r²SCAN gives Zr substitution for Hf at the (-111) twin boundary in m-HfO2 (most stable site, charge 0, one solute atom per 1.32 nm²) a distance between the zirconium solute and its closest oxygen neighbor of 2.09 Å, a Bader charge of the Zr solute of 2.67 e and a volume of the Voronoi polyhedron around the Zr solute of 10.0 Å3.